Formula	System	Theory	Mean d_Zr-O to the surface prior to the kick [Å]	Bader effective charge of the struck zirconium atom before momentum transfer [e]	Mean partial charge from Bader analysis on the oxygen attached to it before momentum transfer [e]
hydroxylated monoclinic ZrO2(-111), with 4.5 bridging OH per nm²	recoil ejection of Zr from the surface, kick along the outward normal to the Zr atom, which has 6 Zr-O bonds to the surface and lies 2.05 Å below the highest atom, 1.33 nm² cell at 0 K	DFT (r2SCAN)	2.13	2.61	-1.32